Computed values

Crystal  Method  Result
Sc substituting for one Ru atom at a depth of 2.2 Å in Ru/Si-terminated RuSi(110) (CsCl structure)  rev-vdW-DF2  Δz of Sc from the topmost clean-surface atoms (positive outward) -1.91 Å; Sc displacement from the ideal lattice site 0.30 Å; distance from the scandium atom to its nearest ruthenium neighbor 2.61 Å; distance from the scandium atom to its nearest silicon neighbor 2.65 Å; Bader net atomic charge Q(Sc) 1.31 e; maximum host-atom displacement 0.42 Å
stepped Ru(10-15) with one top-plane Ru atom replaced by Sc  rev-vdW-DF2  Δz of Sc from the topmost clean-surface atoms (positive outward) 0.34 Å; Sc displacement from the ideal lattice site 0.38 Å; distance from the scandium atom to its nearest ruthenium neighbor 2.76 Å; Bader net atomic charge Q(Sc) 1.34 e; maximum host-atom displacement 0.06 Å
one scandium atom incorporated on the rhodium sublattice of RhAl at 4.3 Å below the Al/Rh-terminated (110) face  rev-vdW-DF2  Δz of Sc from the topmost clean-surface atoms (positive outward) -4.23 Å; Sc displacement from the ideal lattice site 0.10 Å; distance from the scandium atom to its nearest aluminum neighbor 2.70 Å; distance from the scandium atom to its nearest rhodium neighbor 2.84 Å; Bader net atomic charge Q(Sc) 1.23 e; maximum host-atom displacement 0.22 Å